First-principles data

## first transition state in the aqueous cleavage of the Ge-Ge bond of Ge(OH)3-GeH3 (a cluster model of germanium) by water (helped by NH3), 3 further explicit waters, etchant at 1 mol/L, associative path; at this point: Ge-O forms and H transfer
ωB97M-V/SMD//B3LYP-D4 results
Ge-Ge WBO (bond to leaving group): 0.90
IAO atomic charge at the Ge centre: 1.33 e
leaving-germanium IAO charge: 0.24 e
WBI(Ge–O, forming): 0.34

## first transition state in the aqueous cleavage of the Ge-Ge bond of GeH(OH)2-GeH3 (a cluster model of germanium) by HF with H3O⁺, 3 further explicit waters, etchant at 1 mol/L, its parts already together, associative path; at this point: Ge-F forms and 2 H transfers
ωB97M-V/SMD//B3LYP-D4 results
Ge-Ge WBO (bond to leaving group): 0.94
IAO atomic charge at the Ge centre: 1.05 e
leaving-germanium IAO charge: 0.27 e
WBI(Ge–F, forming): 0.23